DFT results

According to r2SCAN+rVV10, vacancy-compensated In-doped Pca2₁ ZrO2, In on 6.25% of cation sites and vacancies on 1.56% of O sites (clamped to the polar phase's (111) plane at -2% biaxial strain, in its own lowest orientation, one quasi-random Zr30In2O63 cell) (remark: not checked against measurements) has a shortest axis of the pseudocubic unit cell of 5.043 Å, an intermediate pseudo-cubic cell parameter of 5.062 Å and a maximum pseudocubic lattice parameter of 5.231 Å.
According to GGA-PBEsol, oxygen-deficient, lanthanum-doped HfO2 in the tetragonal P42/nmc structure (compensating vacancies on 3.12% of O sites, dopants on 12.5% of cation sites and filling one by one the adjacent cation layers stacked along b of the polar cell) (stress-free, Hf28La4O62 cell) (remark: not checked against measurements; the tetragonal cell is distorted, and is tetragonal only on average) has a shortest axis of the pseudocubic unit cell of 5.127 Å, an intermediate pseudo-cubic cell parameter of 5.148 Å and a maximum pseudocubic lattice parameter of 5.155 Å.
According to DFT-LDA, vacancy-compensated Lu-doped Pca2₁ ZrO2, Lu on 6.25% of cation sites and vacancies on 1.56% of O sites (clamped to the polar phase's (111) plane at -2% biaxial strain, in its own lowest orientation, one quasi-random Zr30Lu2O63 cell) (remark: not checked against measurements) has a shortest axis of the pseudocubic unit cell of 4.999 Å, an intermediate pseudo-cubic cell parameter of 5.026 Å and a maximum pseudocubic lattice parameter of 5.168 Å.
At the GGA-PBEsol level, non-polar orthorhombic Hf0.5Zr0.5O2 (space group Pbcn) co-doped with 3.12 cat.% Ba and 6.25 cat.% Ta (stress-free, one quasi-random Zr15Hf14Ta2BaO64 cell) (remark: not checked against measurements) shows a shortest axis of the pseudocubic unit cell of 4.953 Å, an intermediate pseudo-cubic cell parameter of 5.212 Å and a maximum pseudocubic lattice parameter of 5.714 Å.
According to r²SCAN, vacancy-compensated Ca-doped Pca2₁ HfO2, Ca on 6.25% of cation sites and vacancies on 3.12% of O sites (clamped to the polar phase's (111) plane at -2% biaxial strain, in its own lowest orientation, one quasi-random Hf30Ca2O62 cell) (remark: not checked against measurements) has a shortest axis of the pseudocubic unit cell of 5.000 Å, an intermediate pseudo-cubic cell parameter of 5.074 Å and a maximum pseudocubic lattice parameter of 5.211 Å.
At the GGA-PBEsol level, La:ZrO2 in the antipolar Pbca phase, 6.25 cation% La, with compensating V_O on 1.56% of O sites (clamped to the polar phase's (001) plane at +1% biaxial strain, in its own lowest orientation, one quasi-random Zr30La2O63 cell) (remark: not checked against measurements) shows a shortest axis of the pseudocubic unit cell of 5.018 Å, an intermediate pseudo-cubic cell parameter of 5.127 Å and a maximum pseudocubic lattice parameter of 5.337 Å.
At the GGA-PBEsol level, vacancy-compensated Gd-doped Pca2₁ HfO2, Gd on 6.25% of cation sites and vacancies on 1.56% of O sites (clamped to the polar phase's (111) plane at -1% biaxial strain, in its own lowest orientation, one quasi-random Hf30Gd2O63 cell) (remark: not checked against measurements) shows a shortest axis of the pseudocubic unit cell of 5.020 Å, an intermediate pseudo-cubic cell parameter of 5.067 Å and a maximum pseudocubic lattice parameter of 5.219 Å.
According to r2SCAN+rVV10, antipolar orthorhombic (Pbca) HfO2 with Cr on 12.5% of the cation sites and compensating vacancies on 3.12% of the O sites (stress-free, one quasi-random Hf28Cr4O62 cell) (remark: not checked against measurements) has a shortest axis of the pseudocubic unit cell of 4.988 Å, an intermediate pseudo-cubic cell parameter of 5.013 Å and a maximum pseudocubic lattice parameter of 5.174 Å.
According to r2SCAN+rVV10, polar orthorhombic ZrO2 with Ce substituting for 6.25% of the cations (clamped to the polar phase's (001) plane at +3% biaxial strain, in its own lowest orientation, one quasi-random Zr30Ce2O64 cell) (remark: not checked against measurements) has a shortest axis of the pseudocubic unit cell of 4.995 Å, an intermediate pseudo-cubic cell parameter of 5.240 Å and a maximum pseudocubic lattice parameter of 5.447 Å.
According to r²SCAN, tetragonal P42/nmc ZrO2 with Sc substituting 12.5% of the cation sites and charge-compensating vacancies on 3.12% of the O sites (clamped to the polar phase's (001) plane at -2% biaxial strain, in its own lowest orientation, one quasi-random Zr28Sc4O62 cell) (remark: not checked against measurements) has a shortest axis of the pseudocubic unit cell of 4.972 Å, an intermediate pseudo-cubic cell parameter of 5.146 Å and a maximum pseudocubic lattice parameter of 5.198 Å.
According to GGA-PBEsol, polar orthorhombic ZrO2 with Ti substituting for 12.5% of the cations (clamped to the polar phase's (111) plane at +2% biaxial strain, in its own lowest orientation, one quasi-random Zr28Ti4O64 cell) (remark: not checked against measurements; the best-oriented polar phase is strongly distorted) has a shortest axis of the pseudocubic unit cell of 5.038 Å, an intermediate pseudo-cubic cell parameter of 5.069 Å and a maximum pseudocubic lattice parameter of 5.316 Å.
According to r²SCAN, antipolar orthorhombic (Pbca) Hf0.5Zr0.5O2 with Se on 1.56% of the anion sites (stress-free, one quasi-random Hf16Zr16O63Se cell) (remark: not checked against measurements) has a shortest axis of the pseudocubic unit cell of 5.052 Å, an intermediate pseudo-cubic cell parameter of 5.095 Å and a maximum pseudocubic lattice parameter of 5.271 Å.
According to r²SCAN, (Sr, W) co-doped monoclinic Hf0.5Zr0.5O2 (P21/c) with 3.12% Sr and 3.12% W on the cation sites (stress-free, one quasi-random Hf15Zr15SrWO64 cell) (remark: not checked against measurements) has a shortest axis of the pseudocubic unit cell of 5.148 Å, an intermediate pseudo-cubic cell parameter of 5.215 Å and a maximum pseudocubic lattice parameter of 5.314 Å.
At the GGA-PBEsol level, Lu:Hf0.5Zr0.5O2 in the antipolar Pbca phase, 6.25 cation% Lu, with compensating V_O on 1.56% of O sites (clamped to the polar phase's (111) plane at -2% biaxial strain, in its own lowest orientation, one quasi-random Hf15Zr15Lu2O63 cell) (remark: not checked against measurements) shows a shortest axis of the pseudocubic unit cell of 4.983 Å, an intermediate pseudo-cubic cell parameter of 5.051 Å and a maximum pseudocubic lattice parameter of 5.201 Å.
At the r2SCAN+rVV10 level, antipolar Pbca-HfO2 with 3.12% of the host cations replaced by barium and 6.25% by niobium (stress-free, one quasi-random Hf29Nb2BaO64 cell) (remark: not checked against measurements) shows a shortest axis of the pseudocubic unit cell of 5.008 Å, an intermediate pseudo-cubic cell parameter of 5.069 Å and a maximum pseudocubic lattice parameter of 5.236 Å.
At the GGA-PBEsol level, ZrO2:Ca (6.25 cat%) in the monoclinic P21/c phase with compensating V_O on 3.12% of sites (clamped to the polar phase's (001) plane at 0% biaxial strain, in its own lowest orientation, one quasi-random Zr30Ca2O62 cell) (remark: not checked against measurements) shows a shortest axis of the pseudocubic unit cell of 5.079 Å, an intermediate pseudo-cubic cell parameter of 5.206 Å and a maximum pseudocubic lattice parameter of 5.340 Å.
According to r²SCAN, Al:HfO2 in the antipolar Pbca phase, 12.5 cation% Al, with compensating V_O on 3.12% of O sites (clamped to the polar phase's (001) plane at -2% biaxial strain, in its own lowest orientation, one quasi-random Hf28Al4O62 cell) (remark: not checked against measurements) has a shortest axis of the pseudocubic unit cell of 4.883 Å, an intermediate pseudo-cubic cell parameter of 5.064 Å and a maximum pseudocubic lattice parameter of 5.172 Å.
According to r2SCAN+rVV10, antipolar orthorhombic (Pbca) ZrO2 with S on 3.12% of the anion sites (stress-free, Zr32O62S2 cell) (remark: not checked against measurements) has a shortest axis of the pseudocubic unit cell of 5.061 Å, an intermediate pseudo-cubic cell parameter of 5.108 Å and a maximum pseudocubic lattice parameter of 5.301 Å.
At the r²SCAN level, aluminum- and chlorine-doped Hf0.5Zr0.5O2 in the nonpolar Pbcn o-phase (6.25% of cation sites and 3.12% of anion sites, respectively) (stress-free, one quasi-random Hf15Zr15Al2O62Cl2 cell) (remark: not checked against measurements) shows a shortest axis of the pseudocubic unit cell of 4.970 Å, an intermediate pseudo-cubic cell parameter of 5.203 Å and a maximum pseudocubic lattice parameter of 5.692 Å.
According to GGA-PBEsol, vacancy-compensated Sr-doped Pca2₁ ZrO2, Sr on 6.25% of cation sites and vacancies on 3.12% of O sites (clamped to the polar phase's (001) plane at +2% biaxial strain, in its own lowest orientation, one quasi-random Zr30Sr2O62 cell) (remark: not checked against measurements) has a shortest axis of the pseudocubic unit cell of 5.006 Å, an intermediate pseudo-cubic cell parameter of 5.158 Å and a maximum pseudocubic lattice parameter of 5.384 Å.
At the DFT-LDA level, polar orthorhombic (Pca21) ZrO2 with La on 6.25% of the cation sites and Ta on 6.25% of the cation sites (clamped to the polar phase's (001) plane at +2% biaxial strain, in its own lowest orientation, one quasi-random Zr28La2Ta2O64 cell) (remark: not checked against measurements) shows a shortest axis of the pseudocubic unit cell of 4.979 Å, an intermediate pseudo-cubic cell parameter of 5.153 Å and a maximum pseudocubic lattice parameter of 5.335 Å.
At the r²SCAN level, antipolar Pbca-Hf0.5Zr0.5O2 with 3.12% of the host cations replaced by magnesium and 3.12% by tungsten (stress-free, one quasi-random Hf15Zr15MgWO64 cell) (remark: not checked against measurements) shows a shortest axis of the pseudocubic unit cell of 5.018 Å, an intermediate pseudo-cubic cell parameter of 5.075 Å and a maximum pseudocubic lattice parameter of 5.237 Å.
According to HSE, (Si, Ce) co-doped monoclinic Hf0.5Zr0.5O2 (P21/c) with 3.12% Si and 3.12% Ce on the cation sites (stress-free, one quasi-random Hf15Zr15SiCeO64 cell) (remark: not checked against measurements) has a shortest axis of the pseudocubic unit cell of 5.163 Å, an intermediate pseudo-cubic cell parameter of 5.165 Å and a maximum pseudocubic lattice parameter of 5.349 Å.
At the r²SCAN level, antipolar orthorhombic (Pbca) Hf0.75Zr0.25O2 with Si on 6.25% of the cation sites (stress-free, one quasi-random Hf23Zr7Si2O64 cell) (remark: not checked against measurements) shows a shortest axis of the pseudocubic unit cell of 4.999 Å, an intermediate pseudo-cubic cell parameter of 5.068 Å and a maximum pseudocubic lattice parameter of 5.197 Å.
At the r2SCAN+rVV10 level, vacancy-compensated Gd-doped Pca2₁ HfO2, Gd on 12.5% of cation sites and vacancies on 3.12% of O sites (clamped to the polar phase's (001) plane at +2% biaxial strain, in its own lowest orientation, one quasi-random Hf28Gd4O62 cell) (remark: not checked against measurements) shows a shortest axis of the pseudocubic unit cell of 5.010 Å, an intermediate pseudo-cubic cell parameter of 5.166 Å and a maximum pseudocubic lattice parameter of 5.361 Å.
At the r²SCAN level, O-deficient antipolar orthorhombic (Pbca) ZrO2 with 3.12% of the O sites vacant, uncompensated (clamped to the polar phase's (001) plane at 0% biaxial strain, in its own lowest orientation, Zr32O62 cell) (remark: not checked against measurements) shows a shortest axis of the pseudocubic unit cell of 5.044 Å, an intermediate pseudo-cubic cell parameter of 5.074 Å and a maximum pseudocubic lattice parameter of 5.282 Å.
At the DFT-LDA level, orthorhombic antipolar HfO2 (space group No. 61, Pbca) containing tin on 6.25% of its cation sites (clamped to the polar phase's (001) plane at 0% biaxial strain, in its own lowest orientation, one quasi-random Hf30Sn2O64 cell) (remark: not checked against measurements) shows a shortest axis of the pseudocubic unit cell of 4.955 Å, an intermediate pseudo-cubic cell parameter of 4.977 Å and a maximum pseudocubic lattice parameter of 5.186 Å.
At the DFT-LDA level, antipolar Pbca-HfO2 with 3.12% of the host cations replaced by barium and 3.12% by molybdenum (stress-free, one quasi-random Hf30BaMoO64 cell) (remark: not checked against measurements) shows a shortest axis of the pseudocubic unit cell of 4.969 Å, an intermediate pseudo-cubic cell parameter of 5.021 Å and a maximum pseudocubic lattice parameter of 5.191 Å.
At the r²SCAN level, Hf0.5Zr0.5O2 in the antipolar Pbca phase with Si substituting on 6.25% of cation sites and uncompensated V_O on 1.56% of O sites (stress-free, one quasi-random Hf15Zr15Si2O63 cell) (remark: not checked against measurements) shows a shortest axis of the pseudocubic unit cell of 5.010 Å, an intermediate pseudo-cubic cell parameter of 5.069 Å and a maximum pseudocubic lattice parameter of 5.205 Å.
According to r²SCAN, Y:HfO2 in the antipolar Pbca phase, 6.25 cation% Y, with compensating V_O on 1.56% of O sites (clamped to the polar phase's (001) plane at -3% biaxial strain, in its own lowest orientation, one quasi-random Hf30Y2O63 cell) (remark: not checked against measurements) has a shortest axis of the pseudocubic unit cell of 4.894 Å, an intermediate pseudo-cubic cell parameter of 5.103 Å and a maximum pseudocubic lattice parameter of 5.298 Å.
At the GGA-PBEsol level, vacancy-compensated Ba-doped Pca2₁ Hf0.5Zr0.5O2, Ba on 6.25% of cation sites and vacancies on 3.12% of O sites (clamped to the polar phase's (001) plane at +2% biaxial strain, in its own lowest orientation, one quasi-random Hf15Zr15Ba2O62 cell) (remark: not checked against measurements) shows a shortest axis of the pseudocubic unit cell of 4.990 Å, an intermediate pseudo-cubic cell parameter of 5.134 Å and a maximum pseudocubic lattice parameter of 5.392 Å.
According to r2SCAN+rVV10, antipolar Pbca-Hf0.5Zr0.5O2 with 12.5% of the host cations replaced by yttrium and 6.25% by molybdenum (stress-free, one quasi-random Hf13Zr13Y4Mo2O64 cell) (remark: not checked against measurements) has a shortest axis of the pseudocubic unit cell of 5.046 Å, an intermediate pseudo-cubic cell parameter of 5.093 Å and a maximum pseudocubic lattice parameter of 5.261 Å.